{"formula": "amorphous In-Zn-O with In:Zn = 1:2", "case": "Zn atom (bonded to 4 O; 2.27 Å from the defect) at interstitial H (charge +1; as a hydroxyl; nearest metals Zn at 2.3 Å, In at 2.7 Å, Zn at 2.8 Å, In at 2.9 Å and Zn at 3.0 Å)", "xc": "LAK on r2SCAN geometries", "remark": "such values missed their lab check; a learned potential made the glass; includes a lasting rearrangement of the glass", "⁶⁷Zn quadrupole coupling C_Q (eQV_zz/h) [MHz]": -24.0}
{"formula": "the reaction H2O* → OH* + H* on Mo(321) precovered with 3.6 N(CH3)2 per nm²", "case": "1.11 nm² cell", "xc": "optB88-vdW//rev-vdW-DF2", "remark": "not checked against measurements", "surface reaction energy ΔE, each adsorbate in its own cell [eV]": -1.83}
{"formula": "adsorbate-free Ni(111)", "case": "C atom (in C5MoO5; bonded to O and Mo, and to 3 Ni of the surface; one of 3 alike) of reacted Mo(CO)6 (split into C5MoO5 (on Ni) and CO (on Ni)), surface coverage 1.20 nm⁻²", "xc": "r2SCAN ΔSCF on r2SCAN+rVV10 geometries", "remark": "its lab check passed, but had no case like this; other products may be lower", "EB(C 1s) (EF = 0, calibrated to one experimental line) [eV]": 285.22}
{"formula": "aqueous species Co(C6H6NO6)(H2O)2⁻", "case": "distorted octahedral, quartet, ligand bound by 1 amine N and 3 carboxyl O; ligand, in any protonation state: nitrilotriacetate", "xc": "B3LYP-D4/C-PCM with no outer waters", "oxygen–hydrogen bond length for the most positive hydrogen [Å]": 0.971, "zero-point vibrational energy (ZPVE) [kJ/mol]": 472.3, "coordination number of Co": 6}
{"formula": "interstitial O near the interfaces of the ZrO2/SiO2/Si(001) structure", "case": "interface 1: SiO2/top Si(001) face, depth into amorphous SiO2: 0.9 Å, bonded neighbors: 2 Si (charge +1), 2 Si (charge -2)", "xc": "HISS", "remark": "one site in one model; a metastable level in HSE06; its rebonding leaves an atom further out short of a bond; the defect moves or rebonds away from this site; not converged with the cell's size; the same calculation in HSE06 missed its lab check", "+1/0 trap level above the silicon valence band edge [eV]": 0.26, "0/-1 trap level above the silicon valence band edge [eV]": 0.89}
{"formula": "a-InGaZnO (In:Ga:Zn = 5:1:6)", "case": "O atom (bonded to 2 In and 2 Zn; 3.80 Å from the defect) at interstitial H (charge -1; as H on metal; nearest metals Zn at 1.6 Å, In at 2.0 Å, Zn at 2.4 Å, Zn at 2.6 Å and Zn at 3.2 Å)", "xc": "LAK on r2SCAN geometries", "remark": "such values missed their lab check; a learned potential made the glass; usually not the lowest form at this charge; includes a lasting rearrangement of the glass", "C_Q(¹⁷O) [MHz]": 2.38}
{"formula": "ordered AlSb0.5As0.5", "sg": "No. 115", "case": "S(As), atomically ordered alloy, growth limit most favourable to defect formation, sulfur and arsenic chemical potentials of -2.1 and -1.22 eV, respectively, measured from the elements", "xc": "r2SCAN+rVV10 with HSE06 band edges + a hydrogenic model with r2SCAN's band mass", "remark": "not checked against measurements", "formation energy in the 0 charge state with the Fermi level at the valence band maximum [eV]": 1.17}
{"formula": "the aqueous cleavage of the Si-N bond of SiF3-NHSi(CH3)3 (a cluster model of SiCN) by water (helped by H3PO4)", "case": "3 further explicit waters, etchant at 1 mol/L, associative path", "xc": "r2SCAN-D4/SMD//B3LYP-D4", "remark": "this method missed its lab check", "G(INT3, adduct) − G(separated reactants) at 25 °C [kJ/mol]": -42.1, "fourth-TS Gibbs energy measured from the separated reactants, Si-O breaks and 2 H transfers, 25 °C [kJ/mol]": 11.4, "relative Gibbs energy of intermediate 4 (adduct, 25 °C, separated reactants taken as zero) [kJ/mol]": -9.2, "Gibbs energy at 25 °C of the fifth transition state, in which the silicon–nitrogen bond breaks, measured from the separate reactants [kJ/mol]": 6.2, "Gibbs free energy of the product complex relative to the separated reactants at 25 °C [kJ/mol]": -60.7}
{"formula": "bare wz-ZnO(10-10) surface", "case": "reaction SiH3* → SiH2* + H* (further dissociation; following SiH3(NiPr2) → SiH3* + NiPr2*; the grafted Si is bonded to one O of the surface), in-plane supercell area 1.34 nm²", "xc": "transition-state theory on RPBE//r2SCAN+rVV10", "remark": "not checked against measurements", "lg(k/s⁻¹) at 100 °C": 4.5, "lg(k/s⁻¹) at 200 °C": 6.1, "lg(k/s⁻¹) at 300 °C": 7.1, "lg(k/s⁻¹) at 400 °C": 7.8}
{"formula": "amorphous In-Ga oxide (In:Ga = 1:1)", "case": "O atom (bonded to 4 In; 3.12 Å from the defect) at an O vacancy holding one H (charge +1; as H on metal; the missing O was bonded to 2 In and 1 Ga; nearest metals Ga at 1.7 Å, In at 2.2 Å, In at 2.3 Å, In at 3.6 Å and In at 3.7 Å)", "xc": "DFT-r2SCAN", "remark": "such values missed their lab check; a learned potential made the glass", "C_Q(¹⁷O) [MHz]": -1.82, "electric-field-gradient (EFG) asymmetry η": 0.26}
{"formula": "bare Rh(111)", "case": "band of the symmetric Ru-C stretch of CH bonded to two C and Ru (one mode per cell) at the reacting site after the step RuCp2 → Ru(C5H5)* + C5H5*, 1.0 nm² cell", "xc": "r2SCAN+rVV10", "remark": "the product may have lower forms", "mean internuclear distance r of the bonds taking part in the stretch [Å]": 2.236, "axial component of the bond's Cartesian interatomic force constant [eV/Å²]": 4.2}
{"formula": "cubic yttrium oxide", "sg": "No. 206", "case": "Ge(Y)–Si(Y), charge -2, C1 symmetry, local vibrational mode: the 2nd highest of 3, mainly a stretch of O-Si", "xc": "HSE06 at r2SCAN's lattice", "remark": "its lab check passed, but had no case like this", "wave number within the harmonic approximation [cm^-1]": 778}
{"formula": "clean monoclinic HfO2(001) substrate after MoCl5 adsorption", "case": "not dissociated, surface concentration 0.95E14 cm-2", "xc": "r2SCAN+rVV10", "remark": "the surface is metastable, as it has a lower form", "shortest bond length between an Cl atom of the adsorbate and an Hf atom of the surface [Å]": 2.75, "shortest bond length between an Mo atom of the adsorbate and an O atom of the surface [Å]": 1.78, "maximum change in Mo–Cl bond length upon adsorption [Å]": 0.266}
{"formula": "dimolybdenum nitride (Mo2N)", "sg": "No. 141", "case": "freestanding 1.12-nm-thick (101)-oriented thin film, 18 atomic planes, both surfaces truncated at the Mo plane 0.94 Å above the next Mo/N plane", "xc": "DFT-r2SCAN", "geometry-optimised interlayer separation (layers 1 and 2 from the top) [Å]": 0.736, "signed vertical separation of layers 2 and 3 from the top after relaxation (negative: layers swapped) [Å]": -0.144, "geometry-optimised interlayer separation (layers 3 and 4 from the top) [Å]": 1.031}
{"formula": "a-InGaZnO (In:Ga:Zn = 10:1:1)", "case": "O atom (bonded to 1 In and 2 Ga at 1.87 to 2.07 Å), quenched sample no. 6, free of defects", "xc": "r2SCAN with semicore states", "remark": "such values missed their lab check; a learned potential made the glass", "C_Q(¹⁷O) [MHz]": 5.85}
{"formula": "single Rh interstitial in bond-switching amorphous SiO2 of ordinary density", "case": "net charge +1, mean of the cells", "xc": "r2SCAN+rVV10 on r2SCAN geometries", "remark": "not checked against measurements; the glass is a bond-switching model", "effective migration barrier over 10 Å, measured from the lowest site [eV]": 0.74}